Calculated properties

Calculations on cubic NbAl3 [Pm-3m] with r²SCAN yield a formation energy from the elements of -0.32 eV/atom. Experimentally, NbAl3 (I4/mmm) has a formation enthalpy of -28.4 kcal/mol (298 K). With r²SCAN, we obtain for tetragonal Na2SrTa2O7 [I4/mmm] a magnetic moment per atom of 0.00 Bohr magnetons per atom. With r²SCAN, we obtain for hexagonal RbLaEuF6 [P-62c] a ρ of 5.76 g/cm^3, a decomposition energy ΔEd (compound minus competing phases) of 35 meV atom⁻¹ and a cohesive energy of 5.35 eV/atom. With r²SCAN+U+rVV10, we obtain for RaVHO2 [C2/m] a formation energy from the elements of -2.12 eV/atom.